{"formula": "the reaction cyclo[CH2CH2CH2CHCHCH]* → chd* + H* on Ir(100)", "case": "chd: 1,3-cyclohexadiene", "xc": "harmonic transition-state theory on optB88-vdW//rev-vdW-DF2", "remark": "the same calculation in rev-vdW-DF2 missed its lab check on barriers", "log10 of the forward rate constant in s⁻¹ (200 °C)": 9.1, "log10 of the forward rate constant in s⁻¹ (300 °C)": 9.9, "log10 of the forward rate constant in s⁻¹ (400 °C)": 10.4, "log10 of the backward rate constant in s⁻¹ (300 °C, per site at unit coverages)": 4.5}
{"formula": "formation of cyclo[C(CH2CH3)CH2CH2CH2CH2]* and H* from cyclo[CH(CH2CH3)CH2CH2CH2CH2]* on the Rh(100) facet", "xc": "harmonic transition-state theory on rev-vdW-DF2", "remark": "this method missed its lab check on barriers", "log10 of the forward rate constant in s⁻¹ (200 °C)": 7.0, "log10 of the forward rate constant in s⁻¹ (300 °C)": 8.0, "log10 of the forward rate constant in s⁻¹ (400 °C)": 8.7, "log10 of the backward rate constant in s⁻¹ (300 °C, per site at unit coverages)": 7.5, "log10 of the reaction probability per collision from the gas (300 °C)": -0.9}